GFN1-xTB (tight binding) gives 6H-silicon carbide (P63mc configuration 1 prior to optimization) a relative energy vs. the P3m1 polymorph of -3.73 meV per atom.